r2SCAN predicts that the (100) surface of HfNi2Si2 (space group I4/mmm) (9.3 Å film) has a work function φ of 4.71 eV.
PBE predicts that the (100) surface of ZrVP (space group Pnma) (9.8 Å film) has a work function φ of 4.56 eV.